{"compound": "rhombohedral Tb₄Se₃", "space_group": "R3̄m, no. 166", "method": "r2SCAN+rVV10", "density [g/cm3]": 8.12, "energy above the convex hull of competing phases [meV per atom]": 28, "Fermi-level density of states [per eV per atom]": 0.37}
{"compound": "Gd2Co7B3", "space_group": "P6/mmm", "method": "DFT-r2SCAN", "volume [A^3/atom]": 11.6}
{"compound": "hexagonal Ba₅Nb₃O₁₂F", "space_group": "P6₃/m, no. 176", "system": "(0001) face", "method": "band alignment in G0W0 (on r2SCAN's bands)", "G0W0 ionization potential of the most stable surface [eV]": 7.27, "one-shot GW electron affinity at the most stable facet [eV]": 0.51}
{"compound": "rhombohedral Bi₂Se₃", "space_group": "R3̄m, no. 166", "system": "(0001) face", "method": "r2SCAN+rVV10", "ionization potential (IP) [eV]": 5.89}
{"compound": "rhombohedral Mn₃WSe₆", "space_group": "R3, no. 146", "method": "DFT-r2SCAN", "density [g/cm3]": 6.33, "energy above the convex hull of competing phases [meV per atom]": 162, "E_coh per atom [eV/atom]": 3.88, "Fermi-level density of states [per eV per atom]": 0.06}
{"compound": "monoclinic Cu₂In₂Se₃S", "space_group": "C2, no. 5", "system": "(110) face", "method": "DFT-r2SCAN", "E_surf [J/m2]": 0.44}
{"compound": "Zr3N", "space_group": "R-3c", "system": "dilute P solute", "method": "DFT-r2SCAN", "solution energy of P [eV]": -2.43, "P solution enthalpy at saturation [eV]": 1.34, "volume change per P solute atom [Å3]": 15.0}
{"compound": "InN", "method": "DFT-HSE06", "ΔHf [eV/atom]": 0.07, "measured": "formation enthalpy -4.8 kcal/mol, or -0.104 eV/atom (298 K)"}
{"compound": "Zr4CuSi", "space_group": "P4/mcc", "method": "DFT-r2SCAN", "ΔHf [eV/atom]": -0.44}
{"compound": "rhombohedral HoBiS₃", "space_group": "R3c, no. 161", "method": "DFT-HSE06", "remark": "4f levels left out", "calculated minimum direct band gap [eV]": 2.53}
{"compound": "monoclinic Pd₇Au₅", "space_group": "C2/m, no. 12", "method": "DFT-r2SCAN", "ΔHf [eV/atom]": -0.06}
{"compound": "tetragonal Nb₅GaSb₂", "space_group": "I4/mcm, no. 140", "method": "DFT-r2SCAN", "ΔHf [eV/atom]": -0.39}